DFT results

According to r²SCAN+rVV10, the etch step (*Ge)(*GeH)GeCl2 + HCl(g) → (*GeH)GeCl3 + *GeH (HCl breaking the Ge-Ge back bond; once the site has reacted with 1 HCl) on Ge(110) with a monolayer of H (one on each outermost Ge atom) (computational cell spanning 1.36 nm² in the surface plane) (remark: the group breaks off before the etchant binds) has a Ge-Cl distance at the transition state (a bond that the reaction forms) of 3.31 Å, a Ge-H distance at the transition state (a bond that the reaction forms) of 2.48 Å, a scissile Cl–H bond length in the transition structure of 1.32 angstrom and a TS bond distance of the Ge–Ge bond cleaved in the reaction of 4.22 angstrom.